Computed values

ZnHgPb2Te4 (No. 25) by HSE06 -> theoretical lowest direct bandgap 0.600 eV